Simulation summary

According to AM05, a neutral Se vacancy (VSe) in RbPt2Se3 (space group R-3m, #166) (24-atom cell, from the pure elements) (remark: doubtful: it includes the strain energy of another functional's geometry) has a ΔEf of 2.8 eV.
At the hybrid DFT (HSE06) level, a neutral vanadium vacancy (Vac(V)) in a sheet of VCdI4 (36-atom cell, from the pure elements) (remark: doubtful: it includes the strain energy of another functional's geometry) shows a ΔEf of 3.8 eV.
At the hybrid DFT (HSE06) level, a neutral O vacancy (VO) (next to 2 H) in kieserite-type H2NiSeO5 (36-atom cell, from the pure elements) (remark: doubtful: it includes the strain energy of another functional's geometry) shows a ΔEf of 4.2 eV.
According to DFT (LDA), a neutral Li interstitial in SiTe2 (space group C2/c) (36-atom cell, Te-rich) (remark: doubtful: it includes the strain energy of another functional's geometry) has a ΔEf of -1.5 eV.